Computed values

| Compound | Case | Method | Remark | Result |
|---|---|---|---|---|
| amorphous InGaZnO4 (cooled at 3 K/ps) | O atom (neighbours In at 2.06 Å (which has 5 O), In at 2.12 Å (5 O), In at 2.20 Å (6 O); 2.49 Å from the defect) at interstitial H (charge -1; as H on metal; nearest metals Zn at 1.7 Å, In at 1.8 Å, In at 2.8 Å, Ga at 3.3 Å and Zn at 3.5 Å) | LAK on r²SCAN geometries | such values missed their lab check; a learned potential made the glass; usually not the lowest form at this charge | ¹⁷O C_Q 5.55 MHz; asymmetry η_Q of the quadrupole coupling tensor 0.26 |
| amorphous In-Ga-Zn oxide (In:Ga:Zn = 4:1:1) | O atom (bonded to 3 In and 1 Zn; 2.64 Å from the defect) at interstitial H (charge -1; as H on metal; nearest metals In at 1.9 Å, In at 2.2 Å, In at 2.5 Å, In at 2.6 Å and Zn at 3.2 Å) | r²SCAN | such values missed their lab check; a learned potential made the glass; usually not the lowest form at this charge; includes a lasting rearrangement of the glass | ¹⁷O C_Q 3.24 MHz; asymmetry η_Q of the quadrupole coupling tensor 0.15 |
| a-In-Zn-O (cation ratio In:Zn = 1:3) | O atom (bonded to 1 In and 2 Zn; 1.50 Å from the defect) at interstitial H (charge -1; as a hydroxyl; nearest metals Zn at 2.3 Å, Zn at 2.4 Å, In at 2.7 Å, Zn at 2.7 Å and Zn at 2.8 Å) | LAK on r²SCAN geometries | such values missed their lab check; a learned potential made the glass; it may ionize in a larger cell; metals trap two of the electrons, and in HSE06 such forms are almost never as stable as charge +1 | ¹⁷O C_Q 3.85 MHz |
| amorphous form of Ga2O3 | O atom (bonded to 3 Ga; 3.62 Å from the defect) at interstitial H (charge -1; as a hydroxyl; nearest metals Ga at 2.5 Å, Ga at 2.5 Å, Ga at 2.6 Å, Ga at 2.7 Å and Ga at 2.7 Å) | r²SCAN | such values missed their lab check; a learned potential made the glass; metals trap two of the electrons, and in HSE06 such forms are almost never as stable as charge +1; includes a lasting rearrangement of the glass | ¹⁷O C_Q 5.64 MHz; asymmetry η_Q of the quadrupole coupling tensor 0.67 |
| amorphous 2:2:1 indium-gallium-zinc oxide | O atom (bonded to 3 In and 1 Zn at 1.95 to 2.24 Å), sample 3, generated by quenching, no defect introduced | r²SCAN with semicore states | such values missed their lab check; a learned potential made the glass | ¹⁷O C_Q -1.90 MHz |
| amorphous form of In2O3 | O atom (bonded to 4 In at 2.07 to 2.31 Å), sample 2, generated by quenching, no defect introduced | r²SCAN with semicore states | such values missed their lab check; a learned potential made the glass | ¹⁷O C_Q -2.83 MHz |
| a-In-Ga-O (cation ratio In:Ga = 2:1) | O atom (bonded to 2 In and 1 Ga; 2.76 Å from the defect) at an O vacancy (charge 0; the missing O was bonded to 2 In and 1 Ga; nearest metals In at 1.5 Å, In at 1.8 Å, Ga at 1.9 Å, Ga at 3.5 Å and In at 3.6 Å) | r²SCAN | such values missed their lab check; a learned potential made the glass | ¹⁷O C_Q 4.06 MHz; asymmetry η_Q of the quadrupole coupling tensor 0.15 |
| amorphous In-Ga-Zn oxide (In:Ga:Zn = 5:1:6) | O atom (bonded to 1 In, 1 Ga and 2 Zn; 3.44 Å from the defect) at an O vacancy holding two H (charge +2; as one H on metal and a hydroxyl; the missing O was bonded to 3 In; nearest metals In at 2.0 Å, In at 2.3 Å, In at 2.6 Å, In at 2.9 Å and In at 3.3 Å) | r²SCAN | such values missed their lab check; a learned potential made the glass | ¹⁷O C_Q 2.43 MHz; asymmetry η_Q of the quadrupole coupling tensor 0.61 |
| amorphous 1:1:2 indium-gallium-zinc oxide | O atom (bonded to 1 Ga and 2 Zn at 1.80 to 1.95 Å), sample 4, generated by quenching, no defect introduced | HSE06 on r²SCAN geometries | such values missed their lab check; a learned potential made the glass | ¹⁷O C_Q 5.15 MHz |
| amorphous 1:2:1 indium-gallium-zinc oxide | O atom (bonded to 1 In and 2 Ga; to 2 In and 2 Ga without the defect; 3.16 Å from the defect) at an O vacancy (charge +2; the missing O was bonded to 3 In; nearest metals In at 2.3 Å, In at 2.5 Å, In at 2.7 Å, Ga at 3.3 Å and Ga at 3.9 Å) | LAK on r²SCAN geometries | such values missed their lab check; a learned potential made the glass | ¹⁷O C_Q 3.13 MHz |
| a-In-Ga-O (cation ratio In:Ga = 3:1) | O atom (bonded to 1 In and 2 Ga; 2.99 Å from the defect) at an O vacancy (charge 0; the missing O was bonded to 2 In and 1 Ga; nearest metals Ga at 1.6 Å, In at 2.0 Å, In at 2.6 Å, In at 2.9 Å and In at 3.7 Å) | HSE06 on r²SCAN geometries | such values missed their lab check; a learned potential made the glass | ¹⁷O C_Q 5.01 MHz |
| amorphous 4:2:3 indium-gallium-zinc oxide | O atom (bonded to 2 In and 1 Ga; 1.66 Å from the defect) at interstitial H (charge +1; as a hydroxyl; nearest metals Ga at 2.4 Å, In at 2.7 Å, Ga at 2.8 Å, In at 2.8 Å and In at 2.8 Å) | LAK on r²SCAN geometries | such values missed their lab check; a learned potential made the glass; the sign means little, as η is near 1 | ¹⁷O C_Q 2.13 MHz |
| amorphous In-Ga-Zn oxide (In:Ga:Zn = 2:1:1) | O atom (bonded to 3 In and 1 Zn; 2.98 Å from the defect) at interstitial H (charge -1; as H on metal; nearest metals In at 1.8 Å, Zn at 2.0 Å, In at 2.8 Å, In at 2.9 Å and Ga at 2.9 Å) | HSE06 on r²SCAN geometries | such values missed their lab check; a learned potential made the glass; usually not the lowest form at this charge | ¹⁷O C_Q 2.73 MHz |
| amorphous In-Ga oxide (In:Ga = 1:2) | O atom (bonded to 1 In and 2 Ga; 3.42 Å from the defect) at interstitial H (charge +1; as a hydroxyl; nearest metals Ga at 2.4 Å, In at 2.5 Å, Ga at 2.6 Å, In at 2.7 Å and Ga at 2.8 Å) | LAK on r²SCAN geometries | such values missed their lab check; a learned potential made the glass | ¹⁷O C_Q 4.59 MHz |
| amorphous 3:1:2 indium-gallium-zinc oxide | O atom (bonded to 2 In and 1 Ga at 1.83 to 2.21 Å), sample 4, generated by quenching, no defect introduced | HSE06 on r²SCAN geometries | such values missed their lab check; a learned potential made the glass | ¹⁷O C_Q 5.30 MHz |